DFT results

tungsten diffusion along the Σ5 (210)[001] symmetric tilt grain boundary in fcc iridium
functional: DFT-r2SCAN
remark: this method missed its lab check
activation energy for migration of the W–vacancy pair on Ir sites along [001]: 1.70 eV
activation energy for migration of the W–vacancy pair on Ir sites along [1-20]: 1.89 eV
W interstitial/interstitialcy migration energy, [001] direction: 1.65 eV
W interstitial/interstitialcy migration energy, [1-20] direction: 2.01 eV